Q: What does PBE+D3(BJ) give for trigonal SnSSe (space group P3m1)?
A: The hole mass (harmonic mean over directions) is 0.613 m_e.

Q: What does PBE+D3(BJ) give for trigonal Mo2S3Te (space group P3m1) ((0001)-plane biaxial strain: -1.5%)?
A: The hole mass (harmonic mean over directions) is 1.103 m_e, the energy relative to the unstrained cell is 7.142 meV/atom and the mean in-plane stress, positive in tension is -3.982 GPa.